First-principles data

According to PBE+D3(BJ), trigonal GaAlAsSb [P3m1] has a lowest zone-center optical phonon frequency (negative if imaginary) of 45.83 1/cm.

According to MACE-MPA-0 (machine-learned potential), B2 TiZn [Pm-3m] has a cell volume per atom of 15.5 Å^3/atom.

According to DFT-r2SCAN, R8 Si [R-3] (-1% biaxial strain in the (0001) plane) has a lowest zone-center optical phonon frequency (negative if imaginary) of 147.6 1/cm.

According to MACE-MPA-0 (machine-learned potential), orthorhombic Cs4InVP4 [I222] has a lowest zone-center optical phonon frequency (negative if imaginary) of 39.98 1/cm.